Calculated properties

Task: estimate the harmonic transition-state theory on rev-vdW-DF2 result for Al–ligand bond scission in adsorbed Al(CH3CH(CH2)CH3)3F yielding surface-bound Al(CH3CH(CH2)CH3)2F and CH3CH(CH2)CH3 fragments on Al/Ir-terminated IrAl(110) (remark: this method missed its lab check on barriers; a bond is so stretched that an adsorbate may be little more than its pieces; the path may not begin at the reactant's pose; DFT didn't follow the whole path).
Answer: log10 of the forward rate constant in s⁻¹ at 300 °C 6.7, log10 of the forward rate constant in s⁻¹ at 400 °C 7.5 and log₁₀(k_−1/s⁻¹), reverse step, per site with θ = 1 for each reacting adsorbate, T = 300 °C -3.7

Task: estimate the DD-PBE0 on HSE06 geometries result for a vacancy–W defect pair (V_O–W_Hf) in ordered Hf0.5Zr0.5O2 (Pc, monoclinic) (polar orthorhombic phase, Hf and Zr in alternate (001) planes, charge +1, spin 1/2, on the O site with 2 Hf and 2 Zr at a mean 2.19 Å, about C1 symmetry, nucleus: Zr with 6 O at 2.03 to 2.34 Å, 3.35 Å from the atom with the most spin) (remark: hardly checked against measurements for such a metal; the isotropic part is numerically unsure by about 3 MHz; the isotropic part lacks core polarization).
Answer: isotropic ⁹¹Zr HFCC 6.53 MHz

Q: What does HSE06 give for a N–Ca defect pair (N_O–Ca_Hf) in monoclinic hafnium dioxide (charge 0, spin 1/2, on the O site with 3 Hf at a mean 2.08 Å, about C1 symmetry, nucleus: N with 1 O at 1.37 Å, 2 Hf at 2.28 to 2.40 Å and 1 Ca at 2.43 Å, part of the defect and with the most spin)?
A: The l = 1 component of the spin population in the atom's PAW sphere is 0.476 electrons.

Q: What does RPBE give for a 6-atom Zn cluster on Co(0001) (lowest heaped or upright form)?
A: The minimum intra-cluster Zn-Zn bond length is 2.56 Å, the shortest bond length to surface Co is 2.47 Å, the sum of the Bader charges of the cluster atoms is 0.48 e, the Σm_Hirshfeld over the cluster atoms (spin only) is 0.0 μ_B and the adhesion energy from a single-point free-cluster reference at the supported geometry (positive if bound) is 5.86 eV.

Task: estimate the CCSD(T)//ωB97X-D3(BJ) result for the gas-phase formation of BCl2OC(CH3)(O) and HCl from BCl3 and CH3C(O)OH by protonolysis.
Answer: molar reaction enthalpy Δ_rH at T = 298 K -20.4 kJ/mol

Q: What does rev-vdW-DF2 on r2SCAN+rVV10 geometries give for a single Na adatom on free-standing pristine monolayer 1H-WSe2 under 4% biaxial tensile strain (remark: not checked against measurements)?
A: The through-sheet diffusion barrier from where the atom lands is 4.07 eV.

Task: estimate the r2SCAN+rVV10 result for the reaction P=O + H2 → P(H)-OH of one molecule with one P=O bond in PSG with a 1:8 P:Si atomic ratio (modeled as Si32P4O74) (at one 1.45 Å bond picked as typical, with the attacked P bonded to O at 1.45, O at 1.57, O at 1.57 and O at 1.58 Å, and the double bond's O to 1 P, with the molecule beside it, before it reacts) (remark: the glass is a bond-switching model).
Answer: distance from the attacked P to the double bond's O 1.45 Å, d(P–H) between the attacked atom and the attacking atom from the molecule 4.16 Å, distance between the attacking H of the molecule and the transferred H 0.75 Å and O–H separation, O of the double bond to the transferred H 3.58 Å

Q: What does binary-encounter-Bethe (BEB) theory on G0W0 levels//ωB97X-D3(BJ) give for gaseous B(PH3) (name: (phosphine)boron) (remark: not checked against measurements; a ground state's spin is unsure)?
A: The 8 eV total electron ionisation (EI) cross-section is 0.175 Å², the 10 eV total electron ionisation (EI) cross-section is 0.889 Å², the 12 eV total electron ionisation (EI) cross-section is 1.67 Å², the 15 eV total electron ionisation (EI) cross-section is 2.62 Å², the 20 eV total electron ionisation (EI) cross-section is 4.48 Å² and the 30 eV total electron ionisation (EI) cross-section is 6.73 Å².

Task: estimate the r2SCAN+rVV10 result for the etch step (*Si)2(*SiH)Si• + SF4(g) → (*Si)2(*SiH)SiF + SF3(g) (the dangling bond taking F from SF4) on (2×1) Si(100) with one hydrogen atom chemisorbed on each atom of the surface dimers (simulation box with 1.18 nm² in-plane area) (remark: a structure isn't fully relaxed).
Answer: ΔE_ZPE (separated reactants → separated products) -0.04 eV

Task: estimate the r2SCAN result for a (V_O + 2H) defect near the interface of Al2O3 with the Ge(001) substrate (0.4 Å into amorphous Al2O3 from interface 1, the upper Ge(001) face against Al2O3) (remark: one site in one model; the passivant doesn't stay bonded at the defect; this method missed its lab check).
Answer: O-H bond length, charge state 0 0.962 Å, ω_e of the O-H stretch, charge state 0 3814 1/cm, O-H stretching-mode wavenumber including anharmonicity, charge state 0 3647 1/cm, harmonic O-D stretching-mode wavenumber in the 0 charge state 2776 1/cm and anharmonic O–D stretching-mode wavenumber (q = 0) 2687 1/cm

Task: estimate the HSE06 result for an Au atom occupying a Ga lattice site (Au_Ga) in wurtzite gallium(III) nitride (charge +1, spin 3/2, about C3v symmetry, nucleus: N with 4 Ga at 1.93 to 1.96 Å, 4.93 Å from the atom with the most spin, mean of 6 alike).
Answer: ¹⁴N isotropic hyperfine coupling constant 1.00 MHz, axial part b of the ¹⁴N hyperfine interaction (A∥ = a_iso + 2b) 0.54 MHz, ¹⁴N nuclear quadrupole coupling constant 0.14 MHz, quadrupolar asymmetry parameter η_Q 0.44, Voronoi spin population of the atom 0.028 electrons and l = 0 projected spin population in the atom's PAW sphere 0.001 electrons

Task: estimate the result of a mean-field microkinetic model on r2SCAN+rVV10//rev-vdW-DF2 (worse than guessing on published processes) for thermal ALD of W on W(110) from WOF4, then SiH4 (doses: 10 Pa for 2 s then 100 Pa for 10 s, with 5 s purges) (remark: this model missed its lab check; some by-products' volatility is assumed; saturation is unsure, as dense layers rebuild the surface; no growth of W, with solid SiO2 favoured; that may be false, as this functional puts deposition too far uphill; the outcome rests on a by-product's vapour pressure, which is very unsure).
Answer: net W gain per ALD cycle at a substrate temperature of 200 °C 0.075 atoms/nm²

Task: estimate the HSE06-D3(BJ)//r2SCAN+rVV10 with a ωB97M-V cluster correction result for the reaction O-H* + WF6 → O-WF5* + HF (first ligand exchange) on amorphous SiO2 with a surface OH density of 4.1 nm⁻² (simulation box cross-sectional area: 1.45 nm2) (remark: r2SCAN+rVV10 missed its lab check on barriers; one patch of a glass that a learned potential made).
Answer: E_a as the largest rise from a minimum to a saddle point 0.71 eV, saddle-point energy relative to the reactant asymptote 0.07 eV and E_b,rev (largest rise from a minimum to a transition state) 0.48 eV

Q: What does r2SCAN give for an ordered substitutional alloy with W occupying 1/16 of the Cu sites in copper (Fm-3m, cubic) (neutral Im-3m Cu15W cell, [110] uniaxial tensile loading, all other stresses relaxed to zero)?
A: The spacing of the Cu-Cu neighbours stretched most by the load at 7.5% strain in tension is 2.773 Å, the spacing of the Cu-Cu neighbours stretched most by the load at 8.1% strain in tension is 2.793 Å, the spacing of the Cu-Cu neighbours stretched most by the load at 8.8% strain in tension is 2.813 Å and the spacing of the Cu-Cu neighbours stretched most by the load at 10% strain in tension is 2.851 Å.

Q: What does optB88-vdW//rev-vdW-DF2 give for the reaction H2O* → OH* + H* on Ru(0001) precovered with 0.6 cymene per nm² (1.59 nm² cell, cymene: p-cymene) (remark: the same calculation in rev-vdW-DF2 missed its lab check on clean surfaces' barriers)?
A: The transition-state energy relative to the adsorbed reactant is 0.65 eV and the E_a,rev (from separately adsorbed products) is 1.11 eV.

Task: estimate the r2SCAN result for substitutional Sc on the Si site at the C core of the basal 30° Shockley partial dislocation in carborundum (P6_3mc, hexagonal) (4H polytype, Burgers vector 1/3⟨1-100⟩, line along ⟨11-20⟩, glide plane (0001), core structure: glide set, with its core atoms paired along the line, one defect per 12.3 Å of line) (remark: this method missed its lab check in Si).
Answer: binding energy to the dislocation (positive = attractive) at a Fermi level 0.44 eV above the VBM 1.33 eV and binding energy to the dislocation (positive = attractive) at a Fermi level 1.85 eV above the VBM 0.96 eV

Q: What does binary-encounter-Bethe (BEB) theory on Hartree-Fock orbitals with an ωB97M-V threshold give for gaseous ZnMe(nPr) (name: methyl(propyl)zinc) (remark: this method missed its lab check)?
A: The maximum total ionisation cross section by electron impact is 14.2 Å².

Q: What does LDA on PBEsol geometries give for randomly placed Rh atoms on Al sites in Al3Sc (Pm-3m) (12.0 per 100 lattice sites, or 16% of the Al sites)?
A: The DOS at E_F is 0.46 states/(eV atom).

Q: What does ωB97X-D3(BJ) give for the bimolecular gas-phase exchange GeCl4 + GeH4 → GeHCl3 + GeH3Cl?
A: The activation entropy ΔS‡ at 298 K and 1 bar for the singlet pathway from isolated reactants is -126.2 J/(mol K) and the ZPE(TS) − ΣZPE(isolated reactants) for the singlet path is 4.4 kJ/mol.

Q: What does PBE0-D3(BJ) on r2SCAN+rVV10 geometries give for the reaction Si-H + HBr → Si-Br + H2 of one molecule with one Si-H bond in hydrogenated silicon-rich silicon nitride (SRN, a-SiN:H, H atomic fraction 13%) represented by Si52N56H16 (attacked site SiH_1N_2Si_1, representative 1.48 Å bond, leaving H bound to 1 Si) (remark: barely checked against measurements; the glass is a bond-switching model; other bonds change too; probably about 0.2 eV too low, to judge by coupled cluster on molecules; the highest of 3 saddles; the molecule is no longer intact at the start; a higher saddle may lie on the way)?
A: The activation energy E_a from the lowest-energy pre-reaction state at the bond is 1.80 eV.

Q: What does PBEsol give for gold volume diffusion in crystalline fcc iridium (remark: the same calculation in r2SCAN missed its lab check)?
A: The relative energy of substitutional Au, referenced to the most stable Au state there is 0.00 eV and the energy of substitutional Au paired with an Ir-site vacancy, relative to the lowest-energy Au state there is 1.57 eV.

Task: estimate the HSE06 on r2SCAN geometries result for an O atom (bonded to 3 In and 1 Ga; 3.82 Å from the defect) at an O vacancy holding two H (charge 0; as two H on metals; the missing O was bonded to 1 In and 2 Ga; nearest metals Ga at 2.1 Å, In at 2.1 Å, Ga at 2.4 Å, Ga at 3.2 Å and In at 3.7 Å) in amorphous In-Ga-Zn oxide (In:Ga:Zn = 3:2:1) (remark: such values missed their lab check; a learned potential made the glass).
Answer: C_Q(¹⁷O) 2.47 MHz

Q: What does detailed balance with unit sticking on r2SCAN+rVV10//rev-vdW-DF2 give for Al(CH3CH(CH2)CH3)2I adsorbed on Al/Cu-terminated θ-CuAl2(101) (remark: the same calculation in rev-vdW-DF2 missed its lab check on binding energies; some starts fell apart, so it may be short-lived)?
A: The log10 k_des (s⁻¹) at 200 °C is 0.9, the log10 k_des (s⁻¹) at 300 °C is 3.9 and the log10 k_des (s⁻¹) at 400 °C is 5.9.

Q: What does r2SCAN+rVV10 give for the band of the scissor of NH2 bonded to Hf (mixed with the scissor of NH2 bonded to Hf and Si; 2 modes per cell) at the reacting site after the step N-HfCl2(NH2)* + NH3 → N-HfCl(NH2)2* + HCl (earlier: HfCl4 binds at N-H and loses Cl as HCl, then NH3 replaces the grafted group's Cl with NH2, releasing HCl) on β-Si3N4(0001) with 6.0 NH2 and 6.0 NH per nm² (1.5 nm² cell) (remark: the product may have lower forms)?
A: The weight of the assigned motion in the band is 70 %.

Task: estimate the rev-vdW-DF2 result for the TiO(CH3CH(CH3)O)2* → TiO(CH3CH(CH3)O)* + CH3CH(CH3)O* step on TiN(100) (N/Ti termination) (remark: this method missed its lab check).
Answer: transition-state energy relative to the adsorbed reactant 1.98 eV

Task: estimate the transition-state theory on RPBE with PBEsol's prefactor result for a single Ti atom adsorbed at the B step edge (triangular microfacet) of Rh(111) (remark: the same calculation in r2SCAN+rVV10 missed its lab check on barriers).
Answer: per-path rate constant for interlayer hopping down the step at 25 °C 0.47 s⁻¹, per-path rate constant for interlayer hopping down the step at 100 °C 170 s⁻¹, per-path rate constant for interlayer hopping down the step at 250 °C 140000 s⁻¹ and per-path rate constant for interlayer hopping down the step at 400 °C 6e+06 s⁻¹

Q: What does RPBE ΔSCF on r2SCAN+rVV10 geometries give for a C atom (in C2H5; bonded to 2 H and C, and to Pt of the surface; one of 2 alike) of reacted GaEt3 (split into C2H5Ga (on Pt) and 2 × C2H5 (on Pt)) on bare Pt(111) (coverage 0.94 per nm²) (remark: not checked against measurements; other products may be lower)?
A: The core-level C 1s binding-energy shift (relative to C bonded to 2 H, C and Ga in gaseous GaEt3, after adding the adsorbate-free surface's work function) is -0.58 eV.

Task: estimate the r2SCAN result for the F-N complex (off-center substitutional F at the Mo site, interstitial N) in molybdenum (Im-3m, cubic) (supercell of 108 sites, d(F–N) = 2.30 Å, no host neighbors in common, CN(F–Mo) = 3, CN(N–Mo) = 5).
Answer: V_rel(pair) − ΣV_rel(isolated defects) -2.9 Å³, maximum host-atom displacement 0.29 Å, QTAIM atomic charge q(F) -0.77 e, shortest F-Mo interatomic distance 2.08 Å, off-centre shift of fluorine relative to its lattice site 1.26 Å and QTAIM atomic charge q(N) -1.36 e

Task: estimate the PBEsol result for Sr and Hf co-doped wurtzite GaN (8.33% and 8.33% of cation sites, respectively) (zero pressure, one Ga40Sr4Hf4N48 SQS, single-domain state) (remark: not checked against measurements).
Answer: piezoelectric stress constant e33 0.91 C m⁻², piezoelectric stress constant e31 -0.43 C m⁻², piezoelectric stress constant e15 -0.32 C m⁻² and e31,f -0.75 C m⁻²

Q: What does r2SCAN on HSE06 geometries give for substitutional Zn (Zn_C) in carbon (Fd-3m, cubic) (charge 0, spin 1, about C2v symmetry, nucleus: C with 4 C at 1.53 to 1.55 Å, 2.34 Å from the atom with the most spin, mean of 6 alike) (remark: in a test radical the isotropic part was over 25% off the all-electron value)?
A: The ¹³C isotropic hyperfine parameter a_iso is 14.6 MHz and the b(¹³C) (where A∥ = a + 2b) is 2.74 MHz.

Q: What does optB88-vdW on rev-vdW-DF2 geometries give for an ordered monolayer of the phosphonic acid C8H19O3P (R-PO(OH)2 → RPO3H* + H*, R = octyl, H* on a surface anion) on bare β-Ga2O3(010) (1.46 molecules per nm², 1 per cell) (remark: not checked against measurements; the uncoated surface has a lower, rebuilt form; protons moved, so the layer isn't quite the equation's product)?
A: The ΔE_rxn per molecule (vs uncoated surface + gas, negative if favourable) is -5.43 eV.

Q: What does HISS give for N on O's site with added H near the interface of amorphous Al2O3 on β-Ga2O3(-201) (3.3 Å into the β-Ga2O3 from interface 1) (remark: one site in one model; a metastable level in HSE06; the passivant doesn't stay bonded at the defect; the same calculation in HSE06 missed its lab check)?
A: The ε(+2/+1) above the β-Ga2O3 valence band maximum is 2.23 eV and the ε(+1/0) above the β-Ga2O3 valence band maximum is 1.46 eV.